orthorhombic calcium metagermanate perovskite, point defect H_O (5-fold site), on 1 of 24 sublattice sites | r²SCAN | lattice constant a 5.308 angstrom | cell parameter along the b axis 7.507 angstrom | c-axis length 5.278 angstrom | mean distance between the dopant and its 2 nearest neighbours 1.911 angstrom | volumetric strain based on volume per atom 1.534 %
(0001)-oriented RuRh3 surface (P63/mmc, #194), 6.5 Å thick | HSE | WF 5.22 eV
Mg3Zn4O7 (C2, #5) | r²SCAN | theoretical largest eigenvalue gap in the neighborhood of the Fermi level 2.315 eV | theoretical energy of the lowest unoccupied state relative to the highest occupied state 2.315 eV
ordered In0.25Al0.25Ga0.5P0.75Sb0.25 (Pm, #6) | r²SCAN | average nearest-neighbor distance around Ga (CN = 4) 2.468 angstrom | average nearest-neighbor distance around Al (CN = 4) 2.451 angstrom
RbK3ZnP2 (R3m) | GGA-PBEsol | atomic volume 34.4 Å³/atom
SrLaAgS2Te (Cmcm), neutral Te interstitial, 36-atom cell | mTASK | theoretical largest eigenvalue gap in the neighborhood of the Fermi level 2.269 eV | theoretical energy of the lowest unoccupied state relative to the highest occupied state 2.269 eV
Hf2NiCu3Al2 (P3m1), (11-20) surface, 10.4 Å film | GGA-PBEsol | surface energy per unit area 2.15 J m⁻²
Nb5Ir4Rh (P4/mmm, #123), point defect Pt_Rh, on 1 of 4 sublattice sites | r²SCAN | DOS within ~0.4 eV of EF 0.770 states/eV per atom
Zr2TiGeO8 (Imm2) | r²SCAN | lattice constant a 6.618 angstrom | cell parameter along the b axis 6.640 angstrom | c-axis length 6.201 angstrom
Zn2TiO4 (P4322), P substituting for Zn (4-fold site), 1 in 8 | PBEsol+U+SOC | net spin magnetisation per cell 1.001 Bohr magnetons | maximum local spin moment 0.439 Bohr magnetons | largest orbital moment magnitude on any atom 0.011 Bohr magnetons
RuZnO4 (P2/c), (001) surface, 10.0 Å film | PBEsol+DMFT | theoretical energy band gap 0.00 eV
FeRhNi2 (P4/mmm, #123), point defect Rh_Fe×, 32-site supercell | GGA-PBEsol | DOS within ~0.4 eV of EF 1.110 states/eV per atom | spin polarisation of the electronic states near the Fermi level -16.77 % | net spin magnetisation per cell 35.89 Bohr magnetons | maximum local spin moment 2.950 Bohr magnetons
NiTe2V2O10 (P-1, #2) | MS1 | maximum local spin moment 1.627 Bohr magnetons
ordered Hg0.5Zn0.5S0.5Se0.5 (P2221, #17), point defect In_Hg, on 1 of 8 sublattice sites | AM05 | theoretical largest eigenvalue gap in the neighborhood of the Fermi level 0.343 eV | theoretical energy of the lowest unoccupied state relative to the highest occupied state 0.000 eV
VIrO5 (C2/c, #15), point defect Va_Ir×, 28-atom host supercell, chemical potentials taken from the elemental phases | HSE (remark: doubtful: it includes the strain energy of another functional's geometry) | defect formation energy 6.76 eV
ordered Cd0.75Zn0.25Se0.75Te0.25 (R3m, #160), point defect Vac_Te×, 32-site supercell | AK13 | theoretical largest eigenvalue gap in the neighborhood of the Fermi level 2.216 eV | theoretical energy of the lowest unoccupied state relative to the highest occupied state 2.216 eV